low-density amorphous structure of InGaZnO4 at 5.53 grams per cubic centimetre, O atom (bonded to 3 In; 3.23 Å from the defect) at an O vacancy holding one H (charge +1; as H on metal; the missing O was bonded to 2 In and 1 Ga; nearest metals Ga at 2.0 Å, In at 2.1 Å, In at 2.7 Å, Ga at 3.0 Å and Zn at 3.3 Å) by DFT (r2SCAN) (remark: such values missed their lab check; a learned potential made the glass) => oxygen-17 quadrupolar coupling C_Q 3.04 MHz, quadrupolar asymmetry 0.54
amorphous In-Ga oxide (In:Ga = 3:1), O atom (bonded to 3 In; 3.07 Å from the defect) (the higher in coupling of 2 such) at interstitial H (charge -1; as H on metal; nearest metals In at 1.9 Å, In at 2.0 Å, Ga at 3.0 Å, In at 3.1 Å and In at 3.4 Å) by DFT (r2SCAN) (remark: such values missed their lab check; a learned potential made the glass; usually not the lowest form at this charge; includes a lasting rearrangement of the glass) => oxygen-17 quadrupolar coupling C_Q 5.46 MHz, quadrupolar asymmetry 0.15
amorphous 2:1:2 indium-gallium-zinc oxide, O atom (bonded to 2 In and 2 Zn; 3.27 Å from the defect) at interstitial H (charge -1; as a hydroxyl; nearest metals Zn at 2.4 Å, In at 2.5 Å, Zn at 2.7 Å, Zn at 2.7 Å and In at 2.9 Å) by LAK on r2SCAN geometries (remark: such values missed their lab check; a learned potential made the glass; metals trap two of the electrons, and in HSE06 such forms are almost never as stable as charge +1; includes a lasting rearrangement of the glass) => oxygen-17 quadrupolar coupling C_Q 1.37 MHz
amorphous 2:1:1 indium-gallium-zinc oxide, O atom (bonded to 2 In, 1 Ga and 1 Zn; 3.46 Å from the defect) at an O vacancy (charge +2; the missing O was bonded to 1 In and 2 Ga; nearest metals In at 2.1 Å, Ga at 2.6 Å, Ga at 2.7 Å, Zn at 3.2 Å and In at 3.3 Å) by LAK on r2SCAN geometries (remark: such values missed their lab check; a learned potential made the glass) => oxygen-17 quadrupolar coupling C_Q -2.39 MHz
glassy Ga2O3, O atom (bonded to 3 Ga; 3.43 Å from the defect) at an O vacancy (charge 0; the missing O was bonded to 3 Ga; nearest metals Ga at 1.5 Å, Ga at 1.7 Å, Ga at 2.0 Å, Ga at 2.8 Å and Ga at 3.1 Å) by LAK on r2SCAN geometries (remark: such values missed their lab check; a learned potential made the glass) => oxygen-17 quadrupolar coupling C_Q 5.91 MHz